Calculated properties

Task: estimate the r2SCAN+D3(BJ) result for neutral In on the Al site in Al₂In₅As₇ in I-4m2, #119 (supercell of 28 atoms).
Answer: calculated largest E_g near the Fermi energy 0.699 eV and calculated gap between the highest occupied and lowest unoccupied levels 0.699 eV

Task: estimate the WC result for an In-for-Nb substitution in cubic double perovskite strontium aluminum niobate (1 of 4 replaced) (remark: doubtful: the moment doesn't fit the electron count, so bands are partly filled on this k-mesh).
Answer: calculated largest E_g near the Fermi energy 2.845 eV and calculated gap between the highest occupied and lowest unoccupied levels 0.000 eV

Q: What does M06-SX give for Mo₄S₃Se₃Te₂ in Cm, #8?
A: The calculated largest E_g near the Fermi energy is 0.928 eV and the calculated gap between the highest occupied and lowest unoccupied levels is 0.928 eV.

Q: What does PBE0 give for a neutral O vacancy (next to 2 Hf and 1 W) in HfWO5 in C2/m (28-atom cell)?
A: The calculated largest E_g near the Fermi energy is 1.974 eV and the calculated gap between the highest occupied and lowest unoccupied levels is 1.945 eV.

Task: estimate the DD-r2SCANH result for an As-for-P substitution in Zn₄P₆N₁₂O in I-43m, #217 (1 of 12 replaced).
Answer: calculated largest E_g near the Fermi energy 5.414 eV and calculated gap between the highest occupied and lowest unoccupied levels 5.414 eV

Task: estimate the HSE06 result for NbLaSr₂N₄ in Pmn2₁, #31.
Answer: calculated largest E_g near the Fermi energy 2.730 eV and calculated gap between the highest occupied and lowest unoccupied levels 2.730 eV

Task: estimate the PBEsol+D3 result for I (iodine) in P2/c, #13.
Answer: calculated largest E_g near the Fermi energy 0.668 eV and calculated gap between the highest occupied and lowest unoccupied levels 0.668 eV
Experiment gives I2 (orthorhombic) a band gap of 1.3 eV (approximate value).

Task: estimate the HSE06 result for a neutral vacancy on the Si sublattice (site 2 of 3) in Ge₃Si in P3, #143 (supercell of 72 atoms) (remark: doubtful).
Answer: calculated largest E_g near the Fermi energy 0.243 eV

Q: What does HSE06 give for In substituting for Hg in Mg2HgZnS4 in P3m1 (1 in 4)?
A: The calculated largest E_g near the Fermi energy is 2.205 eV and the calculated gap between the highest occupied and lowest unoccupied levels is 0.000 eV.

Task: estimate the vdW-DF2 result for Sr3Ca3As4P2 in P-62m.
Answer: calculated largest E_g near the Fermi energy 0.230 eV and calculated gap between the highest occupied and lowest unoccupied levels 0.230 eV

Q: What does HSE06+D3(BJ) give for a P-for-S substitution (site 5 of 7) in Mo₂W₃S₇Se₃ in Cm, #8 (1 of 14 replaced)?
A: The calculated largest E_g near the Fermi energy is 0.981 eV and the calculated gap between the highest occupied and lowest unoccupied levels is 0.000 eV.

Task: estimate the HSE06 result for Cd substituting for Au (6-fold site) in ScAuOSe in P21 (1 in 8) (remark: doubtful).
Answer: calculated largest E_g near the Fermi energy 0.627 eV

Task: estimate the HSE06 result for a neutral F vacancy in LiBrF4 in I-4 (48-atom cell).
Answer: calculated largest E_g near the Fermi energy 2.918 eV, calculated gap between the highest occupied and lowest unoccupied levels 2.918 eV, net spin magnetic moment per cell 1 μ_B and largest on-site spin moment 0.357 μ_B

Q: What does LDA give for pyrochlore calcium pyrotantalate?
A: The calculated largest E_g near the Fermi energy is 2.237 eV and the calculated gap between the highest occupied and lowest unoccupied levels is 2.237 eV.

Q: What does r2SCAN give for a neutral vacancy on the Na sublattice (site 1 of 2) in MoNaO₂ in P-1, #2 (supercell of 32 atoms)?
A: The calculated largest E_g near the Fermi energy is 1.090 eV and the calculated gap between the highest occupied and lowest unoccupied levels is 0.000 eV.

Task: estimate the HSEsol result for ScInN2 in Pmmm.
Answer: calculated largest E_g near the Fermi energy 2.217 eV and calculated gap between the highest occupied and lowest unoccupied levels 2.217 eV